Computed values

AuCuO in P2_1/m, monoclinic (-0.5% biaxial strain in the (100) plane) was studied in DFT (r2SCAN), where its energy difference ΔE with respect to the unstrained lattice equals 0.066 meV atom⁻¹ and its mean in-plane stress σ_∥ (positive = tensile) equals -0.152 GPa. CaCoNiGe2 in I-4m2, tetragonal (-3% biaxial strain in the (001) plane, other dimensions held) was studied in PET-OMat-S (machine-learned potential), where its energy difference ΔE with respect to the unstrained lattice equals 17.76 meV atom⁻¹ and its mean in-plane stress σ_∥ (positive = tensile) equals -6.200 GPa.